DFT results

| compound | system | method | remark | result |
|---|---|---|---|---|
| α-quartz SiO2(0001) with 9.7 geminal silanols per nm² | etch step (*O)SiF3 + HCl(g) + NH3(g) → *OH + NH3(g) + SiClF3(g) (HCl breaking the last Si-O back bond, with NH3 as the proton's relay; once the site has reacted with 1 HF), 1.44 nm² cell | RPBE//r2SCAN+rVV10 | not checked against measurements | ΣE(isolated products) − ΣE(isolated reactants) -0.60 eV; reaction energy from separated reactants to adsorbed products 0.26 eV; energy cost of releasing both volatile products from the surface into the gas phase -0.87 eV |
| reaction Ru(EtCp)(dmpd)* + O* → Ru(EtCp)* + CH3C(CH2)CHC(CH3)CH2O* on Ru(10-11) | dmpd: 2,4-dimethylpentadienyl | r2SCAN+rVV10//rev-vdW-DF2 | this method puts whole depositions too far uphill | reaction energy relative to isolated adsorbed species, without coadsorbate interactions -2.39 eV |
| cleavage of Si3H8* into SiH3SiHSiH3* + H* on a δ-Ni2Si(100) slab (cell axes b < a < c) terminated by Ni and pre-covered by 5.7 Cl per nm² | lateral cell area: 1.05 nm² | r2SCAN+rVV10//rev-vdW-DF2 | not checked against measurements; an adsorbed state may be short-lived; it may split as it lands | reaction energy relative to isolated adsorbed species, without coadsorbate interactions -0.57 eV |
| Ta(CH3O)2(NH2)* → Ta(CH3O)2(NH)* + H* on the N-terminated ε-TaN(10-11) surface | - | r2SCAN+rVV10//rev-vdW-DF2 | this method puts whole depositions too far uphill | reaction energy relative to isolated adsorbed species, without coadsorbate interactions -1.59 eV |
| hydroxylated α-Al2O3(0001) with 15.3 bridging OH/nm² | reaction O-H* + (O)2Al(OiPr)* → (O)3Al* + iPrOH (later ligand exchange; following O-H* + AlMe2(OiPr) → O-AlMe(OiPr)* + CH4 and then O-H* + O-AlMe(OiPr)* → (O)2Al(OiPr)* + CH4; the grafted Al is bonded to two O and one OH of the surface), lateral cell area of 1.37 nm² | HSE06-D3(BJ)//r2SCAN+rVV10 | not checked against measurements | reaction energy to the separated products 1.81 eV; reaction energy ΔE before by-product desorption, products adsorbed 0.42 eV; energy required to desorb the gaseous product 1.38 eV |
| the reaction CH3CH2I* → CH2CH2I* + H* on Mo(110) precovered with 1.8 CH2CHCHCH2 per nm² | 1.12 nm² cell | rev-vdW-DF2 | not checked against measurements; an adsorbed state may be short-lived; the layer has a lower arrangement that the search missed | reaction energy relative to isolated adsorbed species, without coadsorbate interactions -0.54 eV |
| the reaction CH3CH(CH3)NH2* → CH3CH(CH3)NH* + H* on Ni/Si-terminated NiSi(010) (axes b < a < c) | - | rev-vdW-DF2 | not checked against measurements | reaction energy relative to isolated adsorbed species, without coadsorbate interactions -0.31 eV |
| amorphous Ta2O5 | reaction Ta-O + CH3OH → Ta-OCH3 + H-O of one molecule with one Ta-O bond, at one 2.11 Å bond picked as typical, with the attacked Ta bonded to 6 O, and the leaving O to 3 Ta at angles of 104° and 127° to the bond | r2SCAN on r2SCAN+rVV10 geometries | the same calculation in r2SCAN+rVV10 missed its lab check on reaction energies; a learned potential made the glass; other bonds change too; the search is unsure in glasses with a metal; the attacked bond doesn't fully break; includes a lasting rearrangement of the glass | reaction energy ΔE referenced to the isolated molecule and the bare glass, negative if favorable 2.06 eV |
| amorphous Si3N4 slab bearing 4.3 NH2 and 4.3 NH per square nanometer of surface | etch step (*N)2(*NH)SiF + HF(g) → (*N)(*NH)SiF2 + *NH (HF breaking the Si-N back bond (to *N), with a neighbouring group of the surface as the proton's relay), 1.16 nm² slab cell, reaction at the Si with starting bonds of 1.61 Å to F and 1.70, 1.78 and 1.82 Å to N, of which the 1.82 Å one is cleaved | r2SCAN+rVV10 | not checked against measurements; its edge-sharing tetrahedra may be unusually reactive; one patch of a glass that a learned potential made; one site of one small amorphous model; the surface is metastable, as it has a lower form | ΔE (separated reactants → product) -2.20 eV |
| glassy Nb2O5 | reaction Nb-O + CH3OH → Nb-OCH3 + H-O of one molecule with one Nb-O bond, single site chosen for a low-energy product: bond length 1.8 Å, Nb under attack with 5 O neighbors, departing O with 2 Nb neighbors and a bond angle of 142° | PBE0-D3(BJ) on r2SCAN+rVV10 geometries | the same calculation in r2SCAN+rVV10 missed its lab check on reaction energies; a learned potential made the glass; other bonds change too; the search is unsure in glasses with a metal; the attacked bond doesn't fully break | reaction energy ΔE referenced to the isolated molecule and the bare glass, negative if favorable -0.56 eV |
| Al–acac bond scission Al(acac)* → Al* + acac* on the Al/Ru-terminated (110) surface of RuAl | acac: acetylacetonate | RPBE//rev-vdW-DF2 | this method puts whole depositions too far uphill | reaction energy relative to isolated adsorbed species, without coadsorbate interactions 1.57 eV |
| OH(ads) → H(ads) + O(ads) on Si-terminated HfSi(210) in the b < c < a axis setting | - | RPBE//rev-vdW-DF2 | not checked against measurements | reaction energy relative to isolated adsorbed species, without coadsorbate interactions -0.39 eV |
| α-AlF3(01-12) with one added AlF3 unit | ligand transfer F* + Zn(acac)2 → acac* + ZnF(acac), which hands acac to the added Al atom (originally bonded to 5 F), 1.92 nm² cell | r2SCAN+rVV10 | not checked against measurements; the product has a lower form | energy of the separated products relative to the most strongly bound state found 3.26 eV |
| amorphous HfO2 | reaction Hf-O + H2S → Hf-SH + H-O of one molecule with one Hf-O bond, mean over 3 typical bonds | rev-vdW-DF2 on r2SCAN+rVV10 geometries | the same calculation in r2SCAN+rVV10 missed its lab check on reaction energies; a learned potential made the glass; the search is unsure in glasses with a metal; many such bonds gave no path; at some sites the attacked bond doesn't fully break; at some sites it includes a lasting rearrangement of the glass | reaction energy ΔE referenced to the isolated molecule and the bare glass, negative if favorable 3.11 eV |
| bare InAs(110) | etch step ClF3(g) → ClF2 (on 1 As and 1 In) + F (on 1 In) (ClF3 breaking its Cl-F bond), 1.57 nm² cell | r2SCAN+rVV10 | not checked against measurements | ΔE (separated reactants → product) -3.78 eV |
| the reaction HCOOH* → HCOO* + H* on Rh(111) precovered with 3.0 PF3 per nm² | 1.01 nm² cell | RPBE//rev-vdW-DF2 | not checked against measurements | reaction energy relative to isolated adsorbed species, without coadsorbate interactions -0.37 eV |